Within rSCAN, ScIn2GaO6 (space group R3) (remark: doubtful: it includes the strain energy of another functional's geometry) is found to have a mixing enthalpy with respect to R3 ScIn3O6 and R3 ScGa3O6 of 13.41 meV atom⁻¹.